{"compound": "MoO2Cl2* → MoO2Cl* + Cl* on O-precovered, Si-terminated tetragonal MoSi2(112) (12.1 O/nm²)", "system": "A = 1.24 nm²", "method": "r²SCAN+rVV10//rev-vdW-DF2", "remark": "this method puts whole depositions too far uphill; the surface itself rearranges; an adsorbed state may be short-lived; it may split as it lands; the layer rearranges into a higher form than its reference, and a lower one may exist; the layer has a lower arrangement that the search missed; may include a further rebuilding of the surface", "reaction energy E_rxn, non-interacting separate adsorbates [eV]": -0.08}
{"compound": "F-terminated amorphous SiO2 (4.1 F nm⁻²)", "system": "reaction Ru(tmm)(CO)3 → Ru(tmm)(CO)2* + CO (Ru(tmm)(CO)3 = tricarbonyl(trimethylenemethane)ruthenium), supercell area of 1.45 nm²", "method": "rev-vdW-DF2//r²SCAN+rVV10", "remark": "not checked against measurements; one patch of a glass that a learned potential made; the slab has a lower form", "reaction energy before product desorption, relative to the separated reactants [eV]": 1.27, "reaction energy including product desorption, relative to the separated reactants [eV]": 1.41, "desorption energy E_des of the gas-phase product [eV]": 0.14}
{"compound": "decomposition of surface-bound CCHCHC to 2 surface-bound CHC fragments on the Ni(111) facet", "method": "r²SCAN+rVV10//rev-vdW-DF2", "remark": "not checked against measurements", "reaction energy E_rxn, non-interacting separate adsorbates [eV]": 0.21}
{"compound": "bimolecular surface reaction of MoOCl4 and Si(CH3)3 adsorbates to MoOCl3 and SiCl(CH3)3 adsorbates on the (110) face of molybdenum", "method": "RPBE//rev-vdW-DF2", "remark": "this method puts whole depositions too far uphill", "reaction energy E_rxn, non-interacting separate adsorbates [eV]": 0.14}